DFT results

r2SCAN+rVV10 predicts that C20H20CdN2O8 in P-1 has an energy cost of exfoliation per unit area (ΔE_exf) of 19.1 meV/Å^2, an exfoliation energy of 41 meV/atom, a single-layer ionization energy (IE) of 5.35 eV and a χ (monolayer) of 3.39 eV.